DFT results

Crystal & System & Method & Remark & Result \\
\hline
bare TiN(100) & bis(ethylcyclopentadienyl)ruthenium adsorbed on a full inhibitor layer of butylsilane (bound by SiH3(nBu) → SiC4H11* + ½ H2; 5.6 per nm²), less one molecule per cell,, 1.78 nm² cell & rev-vdW-DF2//r²SCAN+rVV10 & not checked against measurements & molecular adsorption energy (negative if bound) -0.56 eV \\
amorphous HfO2 with 6.7 OH/nm² & reaction CHO2* + H2O → HCOOH + OH* at a full inhibitor layer of HCOOH (bound by HCOOH + OH* → CHO2* + H2O; 6.7 per nm²), 1.19 nm² cell & ωB97M-V//r²SCAN+rVV10 & r2SCAN+rVV10 missed its lab check on layers' densities and losses; a higher saddle may lie on the way; an unconfirmed saddle; one patch of a glass that a learned potential made & activation barrier (from the adsorbed state) 1.23 eV; transition-state energy (relative to the separated reactants) 0.50 eV \\
clean W(110) & reaction [C4H9S]* + ZrCl4 → Cl* + [C4H9S]ZrCl3* at a full inhibitor layer of butanethiol (bound by BuSH → C4H9S* + ½ H2; 6.1 per nm²), less one molecule per cell,, 1.48 nm² cell & optB88-vdW//r²SCAN+rVV10 & not checked against measurements; the reference layer relaxed to a lower form; the top may be a constrained point on the way into the layer & transition-state energy (relative to the separated reactants) 0.34 eV \\